Simulation summary

We ran r²SCAN-D4//ωB97X-D3(BJ) on the gas-phase dissociative ionization e⁻ + Ta(NtBu)Br → TaBr⁺ + NtBu + 2 e⁻ (remark: not checked against measurements; a ground state's spin is unsure) and found that its thermochemical threshold energy at 0 K is 13.20 eV. When the gas-phase dissociative ionization e⁻ + GeF4(NCMe) → GeF4⁺ + MeCN + 2 e⁻ (NCMe: acetonitrile) is calculated with PBE0-D3(BJ)//ωB97X-D3(BJ) (remark: not checked against measurements), the thermochemical threshold energy at 0 K is 14.84 eV. When the gas-phase ion-pair formation e⁻ + MoCl3(NEt2) → MoCl3⁻ + NEt2⁺ (rearranged) + e⁻ is calculated with B2GP-PLYP-D3(BJ)//ωB97X-D3(BJ) (remark: not checked against measurements), the thermochemical threshold energy at 0 K is 5.84 eV. We ran r²SCAN-D4//ωB97X-D3(BJ) on the gas-phase dissociative electron attachment e⁻ + MoCp(NH2)2 → Mo(NH2)2⁻ + Cp (remark: not checked against measurements; a ground state's spin is unsure) and found that its thermochemical threshold energy at 0 K is 2.99 eV. When the gas-phase dissociative ionization e⁻ + SiH2(NCMe) → SiH2⁺ + MeCN + 2 e⁻ (NCMe: acetonitrile) is calculated with PBE0-D3(BJ)//ωB97X-D3(BJ) (remark: not checked against measurements), the thermochemical threshold energy at 0 K is 10.01 eV. We ran r²SCAN-D4//ωB97X-D3(BJ) on the gas-phase dissociative ionization e⁻ + ZnMeI → ZnI + CH3⁺ + 2 e⁻ (remark: not checked against measurements) and found that its thermochemical threshold energy at 0 K is 13.01 eV. When the SnF2⁻ + Br dissociation channel of electron attachment to an isolated SnF2Br molecule is calculated with r²SCAN-D4//ωB97X-D3(BJ) (remark: not checked against measurements), the thermochemical threshold energy at 0 K is 0.16 eV. When the gas-phase dissociative ionization e⁻ + EtPO3H2 → CH3CH2PO2OH⁺ (rearranged) + H + 2 e⁻ (parent molecule: ethylphosphonic acid) is calculated with CCSD(T)//ωB97X-D3(BJ) (remark: not checked against measurements), the thermochemical threshold energy at 0 K is 12.26 eV.